Compound  Symmetry  System  Functional  Remark  Result
amorphous InGaO_x (In/Ga = 2/1)  -  O atom (bonded to 2 In and 2 Ga; 3.83 Å from the defect) at an O vacancy (charge +2; the missing O was bonded to 1 In and 2 Ga; nearest metals Ga at 2.1 Å, In at 2.2 Å, Ga at 2.6 Å, Ga at 2.8 Å and In at 3.6 Å)  LAK on r2SCAN geometries  such values missed their lab check; a learned potential made the glass; includes a lasting rearrangement of the glass; the sign means little, as η is near 1  electric quadrupole coupling constant C_Q of the O-17 nucleus 1.37 MHz
C  Fd-3m  substitutional N, net spin 1 μB at charge 0 and 0 μB at charge -1  DD-r2SCAN  -  (0/-) level relative to the valence band maximum 4.81 eV; (0/-) level's depth below the conduction band minimum 0.78 eV
β-Si3N4(0001) with 6.0 NH2 and 6.0 NH per nm²  -  C atom (in a molecule with no bond to the surface; bonded to 2 H, O and C; one of 3 alike) of intact adsorbed (3-aminopropyl)triethoxysilane, coverage 0.67 per nm²  r2SCAN ΔSCF on r2SCAN+rVV10 geometries  its lab check passed, but had no case like this  BE(C 1s) relative to E_vac of the surface prior to adsorption (single-line experimental calibration) 291.09 eV
hydroxylated (-111) surface of monoclinic HfO2 with 2.3 terminal OH/nm² and 2.3 bridging OH/nm²  -  band of the antisymmetric Mo-O stretch of O bonded to Hf and Mo (the higher in wavenumber of 2 such; 2 modes per cell) at the reacting site after the step O-H* + O-MoO2Cl* → (O)2MoO2* + HCl (earlier: MoO2Cl2 binds at O-H and loses Cl as HCl), 1.3 nm² cell  rev-vdW-DF2  other bonds also changed, which the equation doesn't show; the product may have lower forms  mean bond distance of the stretching bonds 1.836 Å
the aqueous cleavage of the Si-O bond of Si(OSiH3)3-OSiH3 (a cluster model of SiO2) by F⁻ with NH4⁺  -  3 further explicit waters, etchant at 1 mol/L, its parts already together, associative path  LC-ωPBE-D3(BJ)/SMD//B3LYP-D4  this method missed its lab check  ΔGRC relative to isolated reactants (T = 25 °C) 37.5 kJ/mol; ΔG_TS1 relative to the sum of the isolated reactants (Si–F bond making, T = 25 °C) 47.8 kJ/mol; free energy ΔG of the reaction intermediate referenced to infinitely separated reactants (adduct, 25 °C) 31.9 kJ/mol; Gibbs free energy of TS2 (Si–O bond cleavage) relative to the separated reactants at 25 °C 83.0 kJ/mol; Gibbs free energy of the product complex relative to the separated reactants at 25 °C 48.2 kJ/mol
clean Ni(111)  -  ordered monolayer of the alkyne C8H6 (R-C≡CH → RCC* + ½ H2, R = phenyl)  rev-vdW-DF2  not checked against measurements; a small difference, which magnifies errors  reaction energy ΔEr per molecule inserted into the monolayer (from 3.21 to 3.85 molecules/nm², negative if downhill) -2.2 eV; reaction energy ΔEr per molecule inserted into the monolayer (from 3.85 to 4.81 molecules/nm², negative if downhill) -1.8 eV
substitutional Y on the Zr site in amorphous Zr41Si11N48  -  mean over sites  PBEsol on r2SCAN geometries  not checked against measurements; a learned potential made the glass  ΔE_sub, reference: bulk Y, bulk Zr 0.28 eV
W2C  P-31m  Nb substitutional on W, rich limits set by the pure elements or spontaneous vacancies, ignoring other compounds  DFT (r2SCAN)  not checked against measurements  Nb impurity formation energy in the W-rich limit, referenced to bulk Nb -1.13 eV; Nb impurity formation energy in the C-rich limit, referenced to bulk Nb -1.18 eV
antipolar orthorhombic Pbca ZrO2 with a cerium cation fraction of 6.25%  -  clamped to the polar phase's (001) plane at +2% biaxial strain, in its own lowest orientation, one quasi-random Zr30Ce2O64 cell  DFT (r2SCAN)  not checked against measurements  energy relative to the polar o-phase (Pca2_1) film -7.3 meV per formula unit
gas-phase ion-pair formation e⁻ + SnH3(hmds) → SnH2(hmds)⁺ + H⁻ + e⁻  -  hmds: bis(trimethylsilyl)amido  ωB97M-V//ωB97X-D3(BJ)  not checked against measurements  0 K thermochemical threshold energy 8.85 eV
the aqueous conversion of [TaO(C6H4NO2)(OH)3]⁻ (distorted octahedral, singlet, ligand bound by 1 carboxyl O and 1 ring N) to [Ta(C6H4NO2)(OH)5]⁻ (pentagonal bipyramidal, singlet, ligand bound by 1 carboxyl O and 1 ring N)  -  balanced by liquid water; ligand, in any protonation state: picolinate  r2SCAN-D4/SMD//B3LYP-D4 with no outer waters  not checked against measurements  standard Gibbs energy difference (products − reactants) at 25 °C 20.7 kJ/mol
amorphous GaZnO_x (Ga/Zn = 2/1)  -  Zn atom (neighbours O at 1.92, 1.96, 2.05 and 2.08 Å; nearest metal Ga at 2.82 Å; 5.16 Å from the defect) at an O vacancy (charge +1; the missing O was bonded to 2 Ga and 1 Zn; nearest metals Ga at 1.9 Å, Zn at 2.2 Å, Ga at 2.7 Å, Ga at 3.1 Å and Ga at 3.3 Å)  DFT (r2SCAN)  a learned potential made the glass; this form is never the stable one in HSE06  Ns↑ − Ns↓ in the atom's PAW sphere 0.004 electrons; p-electron spin moment of the atom within its PAW sphere 0.003 electrons; d contribution to the atomic spin moment inside the PAW sphere 0.002 electrons
near-interface N_O in an a-Al2O3/a-InGaZnO4 stack  -  0.6 Å into the amorphous InGaZnO4 from interface 2, at a site bonded to 1 Al + 1 Ga + 1 In  hybrid DFT (HSE06)  one site in one model; its depth differs with its charge  net spin moment, q = +5 0.00 Bohr magnetons; shortest bond distance from the N atom, to a neighbouring O, charge state +5 1.210 Å; IAO charge of the N atom, charge state +5 0.33 e
EtCpH adsorbed on Al-terminated Ni2Al3(10-11)  -  EtCpH: 1-ethylcyclopentadiene  rev-vdW-DF2  -  smallest bond length between C of the adsorbate and Al of the surface 2.09 Å; longest C-C bond length in the adsorbate 1.56 Å
the reaction Al(CH3)2* + RhCl(CO)2* → Al(CH3)2Cl* + Rh(CO)2* on Rh(211)  -  -  rev-vdW-DF2  this method missed its lab check; further bonds break past the saddle  energy barrier measured from the isolated adsorbed reactants 0.20 eV
In-Ga-Zn oxide (amorphous, 1:3:6 metal atomic ratio)  -  O atom (bonded to 4 Zn; 2.89 Å from the defect) at an O vacancy holding one H (charge +1; as H on metal; the missing O was bonded to 1 In, 1 Ga and 2 Zn; nearest metals Zn at 1.9 Å, Zn at 2.0 Å, Ga at 2.4 Å, In at 2.4 Å and Zn at 2.9 Å)  DFT (r2SCAN)  not checked against measurements; a learned potential made the glass; without the cell's charged background, about 0.2 eV higher per unit of positive charge; with the core hole its sign may differ  initial-state O 1s binding energy relative to the average for oxygen in the defect-free film 0.34 eV; O 1s binding energy shift in the initial-state approximation, relative to the same atom without the defect 0.07 eV
bare RuAl(110)  -  ordered monolayer of the phosphonic acid C11H23O3P (R-PO(OH)2 → RPO3H* + ½ H2, R = undec-10-enyl), 3.99 molecules per nm², 1 per cell  optB88-vdW on rev-vdW-DF2 geometries  not checked against measurements; r2SCAN+rVV10's magnetism here may be an artefact; noisy by about 0.05 eV  work function Φ of the uncoated substrate 4.91 eV
clean Pd(111)  -  F atom (bonded to 3 Pd of the surface; one of 2 alike) of reacted XeF2 (split into Xe (on Pd) and 2 × F (on Pd)), coverage 0.95 per nm²  RPBE ΔSCF on r2SCAN+rVV10 geometries  not checked against measurements; other products may be lower  F 1s BE shift (after adding the work function of the surface without adsorbates, reference: F attached to Xe in XeF2 vapor) -4.12 eV
substrate-free ZrO2 film with a thickness of 6 cation layers, cut parallel to the (001) plane of the polar Pca21 crystal  -  polar axis c, 1×2 cell, with 2 × (OH⁻ added on the positive face and H⁺ added on the negative face), doped with 1 Hf for Zr per 53 Å² cell, dopants in the outermost cation layer at the polarization's positive face  r2SCAN+rVV10  not checked against measurements  solution energy (taking up monoclinic HfO2 and giving off monoclinic ZrO2) 0.033 eV per Hf
Nb2N  P-31m  manganese impurity atoms dissolved, rich limits set by the pure elements or spontaneous vacancies, ignoring other compounds  PBEsol on r2SCAN geometries  not checked against measurements  equilibrium Ea for interstitial diffusion from the ground-state site, Nb-rich 3.44 eV; equilibrium Ea for interstitial diffusion from the ground-state site, N-rich 5.05 eV
antipolar orthorhombic (Pbca) Hf0.5Zr0.5O2 doped with 12.5 cat.% Tb, charge-compensated by oxygen vacancies on 3.12% of the O sites  -  stress-free, one quasi-random Hf14Zr14Tb4O62 cell  DFT (LDA)  not checked against measurements  smallest of the three pseudocubic lattice parameters 5.036 Å; intermediate-length cell edge in the pseudocubic setting 5.083 Å; longest pseudocubic axis 5.185 Å
clean Mo(110)  -  band of the skeletal bend at C bonded to two C, Mo and N (mixed with the symmetric Mo-N stretch of NH bonded to C and two Mo; the 3rd highest in wavenumber of 3 such; one mode per cell) at the reacting site after the step aniline → NHPh* + H* (aniline dissociates at a bond to H), 1.1 nm² cell  r2SCAN+rVV10  such values missed their lab check in r2SCAN+rVV10; the product may have lower forms  ω_harm 471 cm⁻¹; harmonic vibrational frequency upon H-to-D isotopic substitution 436 cm⁻¹
surface step Si3H8* + Br* → SiH3SiH2SiH2* + HBr* on Si-terminated tetragonal MoSi2(112) with 6.5 Br per nm² already adsorbed  -  1.24 nm² cell  harmonic transition-state theory on RPBE//rev-vdW-DF2  the surface itself rearranges; the layer rearranges into a higher form than its reference, and a lower one may exist; the layer has a lower arrangement that the search missed; the barrier may be too high, as the path starts above the reactants' lowest state  log10 of the reverse rate constant in s⁻¹ at 300 °C, per site at unit coverages -5.2
clean Al(111)  -  surface Al atom (bonded to 6 Al, and to F of the adsorbate; 0.3 Å above the adsorbate-free surface's top heavy atom) beside reacted MoF6 (split into F4Mo (on Al) and 2 × F (on Al)), coverage 0.91 per nm²  r2SCAN on r2SCAN+rVV10 geometries  other products may be lower  Bader atomic charge q(Al) in the electronic ground state 0.96 e; Bader charge on core-ionised Al, counting the hole's positive charge -0.27 e
AlCl3 adsorbed on an Al/Ni-terminated NiAl(110) slab already carrying 1.2 iPr-dad per nm²  -  1.64 nm² cell, iPr-dad: 1,4-diisopropyl-1,4-diazabutadiene  RPBE//rev-vdW-DF2  the same calculation in rev-vdW-DF2 missed its lab check on clean surfaces; the clean surface's cell may differ in width  change in E_ads with respect to the pristine surface (positive = less strongly bound) 0.17 eV
tetragonal (P42/nmc) HfO2 with Mg on 3.12% of the cation sites, compensating vacancies on 1.56% of the O sites and uncompensated vacancies on 1.56% of the O sites  -  stress-free, one quasi-random Hf31MgO62 cell  DFT-PBEsol  the same calculation in r2SCAN+rVV10 missed its lab check; the tetragonal cell is distorted, and is tetragonal only on average; the cell is held, and may deform if free; linear only in small fields; functionals disagree widely  average low-frequency dielectric constant at constant strain 51.1; lowest principal low-frequency permittivity at constant strain, electronic plus ionic 20.0; median principal value of the static relative permittivity tensor, constant strain 54.4; highest principal static relative permittivity at constant strain 78.8
CH3C(O)O adsorbed on Ir(100)  -  -  RPBE//rev-vdW-DF2  the same calculation in rev-vdW-DF2 missed its lab check  ΔE_form with CH4, H2O and H2 gases as the energy reference 2.28 eV
clean Au(111)  -  ordered monolayer of the carboxylic acid C7H6O2 (R-COOH → RCOO* + ½ H2, R = phenyl), 3.92 molecules per nm², 2 per cell  rev-vdW-DF2  not checked against measurements; without the herringbone reconstruction  ΔE_rxn per molecule (vs uncoated surface + gas, negative if favourable) 0.00 eV; ΔE_rxn per unit area (vs uncoated surface + gas, negative if exothermic) 0.0 eV/nm²; work function Φ of the uncoated substrate 5.50 eV
peracetic acid oxidation of the Si–C bond of the low-k organosilicate model cluster Si(OSiH3)(OH)2–CH3 in water  -  3 further explicit waters, etchant at 1 mol/L, multistep oxidation  ωB97M-V/C-PCM//B3LYP-D4  this method missed its lab check; B3LYP-D4 and ωB97M-V disagree, so the saddle may be misplaced; probably too high, as this functional overestimates saddles with a long O-O bond  Gibbs energy of activation at 25 °C taken as the largest increase from the reactants or any preceding minimum 168.9 kJ/mol; log10 of the pseudo-first-order Eyring rate constant per bond in s⁻¹ at 25 °C and 1 mol/L etchant -16.8
hydroxylated hexagonal La2O3(0001) with a surface OH concentration of 10.0 × 10¹⁴ cm⁻²  -  N atom (in C9H24N3Zr; bonded to 2 C and Zr; accepting an H bond from O; one of 3 alike) of the adsorbed product of the step O-H* + Zr(NEtMe)4 → O-Zr(NEtMe)3* + HNEtMe, coverage 0.83 per nm²  HSE06 ΔSCF on r2SCAN+rVV10 geometries  not checked against measurements; one of several forms of this termination; the surface is metastable, as it has a lower form; the product may have lower forms; a little less sure, as it converged slowly  shift in nitrogen 1s binding energy from that of nitrogen bonded to 2 C and Zr in gaseous tetrakis(ethylmethylamino)zirconium -1.48 eV
W  Pm-3n  S–vacancy complex, the lowest of the inequivalent W sites, S next to 8 W  DFT (r2SCAN)  -  lowest of the three local vibrational mode energies of S (host atoms fixed) 26 meV; S vibrational energy ħω (middle of three modes, frozen host lattice) 33 meV; vibrational quantum hν of S in a rigid host (stiffest of three modes) 42 meV
reaction Al(N(CH3)2)(Cp)* → Al(Cp)* + N(CH3)2* on Al/Cu-terminated θ-CuAl2(101)  -  -  RPBE//rev-vdW-DF2  this method puts whole depositions too far uphill  ΔE_rxn (species adsorbed separately) -0.21 eV